Calculated properties

At the r2SCAN+rVV10 level, a shorted capacitor of tetragonal (P4mm) PbTiO3 (001) on SrO-ended SrRuO3(001) and under Al(001) (17 cation planes thick, ending in TiO2, cubic perovskite SrRuO3 and fcc Al strained to fit the film, abrupt single-domain model, polarized away from the top interface, reached by spontaneous reversal from the opposite polarity, planes counted from the interface that the polarization points away from) (remark: not checked against measurements; an electrode reconstructed) shows a DOS at the Fermi level in cation layer 13 of 0.37 per eV per cation, a DOS at the Fermi level in cation layer 14 of 0.0052 per eV per cation, a DOS at the Fermi level in cation layer 15 of 0.54 per eV per cation, a DOS at the Fermi level in cation layer 16 of 0.0066 per eV per cation and a DOS at the Fermi level in cation layer 17 of 0.47 per eV per cation.
At the r2SCAN+rVV10 level, a shorted capacitor of tetragonal (P4mm) PbTiO3 (001) between SrO-ended SrRuO3(001) electrodes (17 cation planes thick, ending in TiO2, cubic perovskite SrRuO3 strained to fit the film, abrupt single-domain model, with Nb in place of all the outermost cations at its top interface, polarized away from the top interface, planes counted from the interface that the polarization points away from) (remark: not checked against measurements) shows a DOS at the Fermi level in cation layer 13 of 0.36 per eV per cation, a DOS at the Fermi level in cation layer 14 of 0.0051 per eV per cation, a DOS at the Fermi level in cation layer 15 of 0.54 per eV per cation, a DOS at the Fermi level in cation layer 16 of 0.0064 per eV per cation and a DOS at the Fermi level in cation layer 17 of 0.42 per eV per cation.
At the r2SCAN+rVV10 level, a shorted capacitor of tetragonal (P4mm) BaTiO3 (001) on SrO-ended SrRuO3(001) and under Pd(001) (17 cation planes thick, ending in TiO2, cubic perovskite SrRuO3 and fcc Pd strained to fit the film, abrupt single-domain model, polarized away from the top interface, reached by spontaneous reversal from the opposite polarity, planes counted from the interface that the polarization points away from) (remark: not checked against measurements) shows a DOS at the Fermi level in cation layer 13 of 0.00032 per eV per cation, a DOS at the Fermi level in cation layer 14 of 2.7e-05 per eV per cation, a DOS at the Fermi level in cation layer 15 of 0.0043 per eV per cation, a DOS at the Fermi level in cation layer 16 of 0.0011 per eV per cation and a DOS at the Fermi level in cation layer 17 of 0.067 per eV per cation.